formula	space group	system	method	result
rhombohedral CaSiGe(11-20)	R3m	7.8 Å film	DFT (PBEsol)	theoretical band gap 0.00 eV
orthorhombic Rb2Se3(110)	Cmc21	18.7 Å film	DFT (PBE)	electron affinity 3.07 eV